Calculated properties

## zinc-blende GaAs (F-43m), B on Ga's site next to interstitial H, charge -1
r²SCAN results
q_Bader(As) for one atom 5.3 Å from the defect center: -0.67 e